formula & symmetry & case & method & result \\
\hline
Ta2PdB & #63 & - & DFT (PBEsol) & cell volume per atom 13.6 Å³ per atom \\
SrCu2Al2 & #139 & (001) surface & DFT (r2SCAN) & electron work function 1.91 eV \\
La2TaO5(OH) & #4 & - & hybrid DFT (HSE06) & theoretical direct band gap 5.90 eV; theoretical fundamental gap including spin–orbit effects 5.86 eV; ρ 6.65 g/cm³; formation energy ΔEcp relative to the most competing phases 65 meV/atom \\
Ac5RuS4 & #12 & - & DFT (r2SCAN) & E_form -1.85 eV per atom \\
NaTi9Ta3C8O6 & #157 & - & DFT (r2SCAN) & ρ 6.14 g/cm³; cohesive energy per atom 7.07 eV per atom; DOS(EF) 0.199 per eV per atom \\
Hf2Mn4Si5 & #72 & - & DFT (r2SCAN) & bulk modulus K 129 GPa \\
TlBi7Ga16O36 & #6 & - & r2SCANh & cell volume per atom 12.9 Å³ per atom \\
Gd3AlS6 & #36 & - & DFT (r2SCAN) & bulk modulus K 68 GPa \\
ThRu2Si & Cmcm & - & r2SCAN+rVV10 & largest local moment 0.24 Bohr magnetons; μ0M 0.00 T; absolute spin polarisation at the Fermi level 0.00 %; energetic preference for ferromagnetism over the lowest-lying alternative ordering -7 meV per magnetic atom \\
PtZn3 & #59 & (102) surface & DFT (r2SCAN) & electron work function 4.23 eV \\
TiVAl2 & #139 & - & DFT (r2SCAN) & Fermi velocity (RMS average) 4.26 10⁵ m/s; a-axis plasma frequency 3.71 eV; plasma frequency along the b axis 3.71 eV; c-axis plasma frequency 3.84 eV \\
NiPt6Zn2 & #12 & - & DFT (r2SCAN) & bulk modulus K 223 GPa \\